cubic spinel ZnIn2O4 by r2SCAN → computed band gap 1.92 eV
magnesium zinc oxide MgZn5O6 in Cm by PBE → lattice constant a 11.99 Å, lattice constant b 3.294 Å, lattice constant c 7.762 Å, density 5.005 g/cm³, mean distance to the nearest neighbour 1.997 Å, β of the conventional cell 104.6 °
wurtzite ZnS by LDA → lowest optical phonon at the zone centre (negative if imaginary) 69.89 cm⁻¹
A15 V3Si in Pm-3n, (111) biaxial strain, ε∥ = +1%, ε⊥ = 0 by PET-MAD-S 1.6 (machine-learned potential) → lowest optical phonon at the zone centre (negative if imaginary) 167.3 cm⁻¹
gamma-Ge3N4, +1.5% biaxial strain parallel to (001) by PBEsol → density 6.414 g/cm³, mean distance to the nearest neighbour 1.931 Å, shortest distance from N to its first shell of neighbours 1.911 Å, longest distance from N to its first shell of neighbours 2.016 Å, strain normal to the (001) plane -1.263 %; vs lab value: unstrained Ge3N4 (γ, spinel, Fd-3m): density = 6.57 g/cm³
hafnium zirconium titanium oxide HfZr2TiO8 in I-4 by SevenNet-0 (machine-learned potential) → volume 11.3 Å³ per atom
intermetallic CoPd in P3m1, -0.75% axial strain in the [1-100] direction by PBEsol → mean transverse strain 0.227 %
niobium oxide Nb2O5 in Cmmm, +1.2% axial strain in the [100] direction by revPBE (remark: doubtful: it includes the strain energy of another functional's geometry) → energy relative to the unstrained cell -1.399 meV/atom
intermetallic Al2Mo in Fm-3m by rSCAN (remark: doubtful) → largest spin moment on one atom 1.820 μB
Cd5S4Se in R3m, +0.8% biaxial strain parallel to (10-10) by SevenNet-l3i5 (machine-learned potential) → energy relative to the unstrained cell 0.761 meV/atom, mean in-plane stress, positive in tension 0.565 GPa
GeInSbTe4, sheet, on the lattice of GeBiSbTe4 by WC (remark: doubtful: the gap is so narrow that the bands may be crossed or inverted) → computed smallest direct gap 0.654 eV
bcc Fe in Im-3m by PBE → magnetic moment 2.17 μB per atom; vs lab value: saturation moment per atom = 2.2 μB (bcc)
SnCdSSe, sheet by PBEsol → ionization energy 4.34 eV
Ge3Sc2Se3Te3 in C2/m by SevenNet-l3i5 (machine-learned potential) → bulk modulus 44 GPa
α-LiGaO2 in R-3m, -1% uniaxial strain along [0001] by PBE0@PBE → computed smallest direct gap 6.612 eV; vs lab value: unstrained LiGaO2 (orthorhombic, Pna21): band gap = 5.6 eV
NaLiB2H8 in Amm2 by PET-MAD-S 1.6 (machine-learned potential) → lowest optical phonon at the zone centre (negative if imaginary) -138.2 cm⁻¹
MnFeP2 in Pmn21, +2.25% shear strain between [001] and [100] by PBEsol → computed band gap 0.00 eV
Hf2S2SeTe in P3m1 by rev-vdW-DF2 → volume 24.7 Å³ per atom
In2Al2PAs3 in Cm, -2.4% [010] uniaxial strain, lateral dimensions fixed by HSE06@PBE → computed smallest direct gap 1.602 eV
manganese nickel gold silicide Mn6Ni8Au8Si7 in Fm-3m by PBE → largest spin moment on one atom 3.740 μB
CdHgZnTe3 in P3m1 by Stillinger-Weber (force field) → volume 31.8 Å³ per atom
intermetallic HfAg5Sn2 in Pmm2, (100) biaxial strain, ε∥ = +2%, ε⊥ = 0 by r2SCAN → density of states within about 0.2 eV of the Fermi level 0.369 states/eV per atom, energy relative to the unstrained cell 9.040 meV/atom, mean in-plane stress, positive in tension 3.581 GPa
potassium vanadium oxide KVO2 in P4/mmm by PBEsol → computed band gap 0.00 eV
scandium indium aluminum nitride Sc2In2AlN5 in R3m by LDA → volume 10.9 Å³ per atom